Computed values

With r2SCAN, we obtain for Si substituting for Co at the Σ11 (113)[1-10] symmetric tilt grain boundary in fluorite CoSi2 (2.13 solute atoms per nm²) (remark: the solute's site lies off the boundary plane) a shortest Si-Si contact of 2.29 Å, a minimum Si–Co separation of 2.31 Å, a Bader partial charge on the Si solute of -0.08 e and an increase in normal expansion over the pure, solute-free grain boundary of 0.23 Å.